{"formula": "Ac2SnI2", "sg": "R-3m", "xc": "HSE06", "theoretical electronic band gap [eV]": 0.7}
{"formula": "SrPb3S4", "sg": "R-3m, rhombohedral", "xc": "G0W0 with spin-orbit coupling", "theoretical electronic band gap [eV]": 1.2}
{"formula": "Li24CoNb7O32", "sg": "Cm, monoclinic", "xc": "HSE06", "theoretical electronic band gap [eV]": 2.2}
{"formula": "ordered InTe0.5Se0.5", "sg": "P-6m2, hexagonal", "xc": "r²SCAN", "theoretical electronic band gap [eV]": 0.5}
{"formula": "GeSiS3", "sg": "P21/c", "xc": "HSE06", "theoretical electronic band gap [eV]": 2.9}
{"formula": "Ga2Si2O7", "sg": "C2/m, monoclinic", "xc": "DD-r2SCANH with spin-orbit coupling", "theoretical electronic band gap [eV]": 7.5}
{"formula": "Mo3N2", "sg": "R-3m, rhombohedral", "xc": "HSE06+D3", "theoretical electronic band gap [eV]": 0.0}
{"formula": "BiGaO3", "sg": "R3c, rhombohedral", "xc": "r2SCAN+rVV10", "theoretical electronic band gap [eV]": 3.5}